Simulation summary

Q: What does BEEF-vdW give for NbAl (Cm, No. 8)?
A: The enthalpy of formation is -0.26 eV per atom.

Task: estimate the WC result for MoRhCu2 (P4/mmm, No. 123).
Answer: enthalpy of formation 0.25 eV per atom

Q: What does LDA give for BeZnTe2 (I-42d, No. 122)?
A: The enthalpy of formation is -0.37 eV per atom.

Q: What does BEEF-vdW give for ordered BaGa2Te1.5Se2.5 (Pm, No. 6)?
A: The enthalpy of formation is -1.00 eV per atom.

Task: estimate the MS0 result for HfZrNbN2 (R3m).
Answer: enthalpy of formation -1.37 eV per atom

Task: estimate the r2SCAN+rVV10 result for La6Al2O (Fm-3m).
Answer: enthalpy of formation -0.83 eV per atom

Task: estimate the SevenNet-0 (machine-learned potential) result for TiPb2O6 (P-31m, No. 162).
Answer: enthalpy of formation -1.46 eV per atom

Q: What does MACE-MPA-0 (machine-learned potential) give for BaPtGe3 (I4mm)?
A: The enthalpy of formation is -0.64 eV per atom.

Q: What does r²SCAN give for Cs2InP (Amm2, No. 38)?
A: The enthalpy of formation is -0.39 eV per atom.

Task: estimate the HSE06 result for MgCdGe2Bi2As2 (C2) (remark: doubtful: it includes the strain energy of another functional's geometry).
Answer: enthalpy of formation -0.05 eV per atom

Q: What does LDA give for ordered SnS1.5Se0.5 (Imm2, No. 44) (remark: doubtful: it includes the strain energy of another functional's geometry)?
A: The enthalpy of formation is -0.47 eV per atom.

Task: estimate the HSE06 result for Li3PS4 (P-43m).
Answer: enthalpy of formation -0.99 eV per atom

Q: What does PBEsol give for CaTiAu2Ge (I-4m2)?
A: The enthalpy of formation is -0.52 eV per atom.

Q: What does WC give for Ga2AlN2As (P3m1, No. 156) (remark: doubtful: it includes the strain energy of another functional's geometry)?
A: The enthalpy of formation is -0.39 eV per atom.

Task: estimate the r2SCAN+SOC result for HfAlSi (Fdd2, No. 43).
Answer: enthalpy of formation -0.33 eV per atom

Q: What does r2SCAN+D3(BJ)-ATM give for In3AlP3As (R3m)?
A: The enthalpy of formation is -0.42 eV per atom.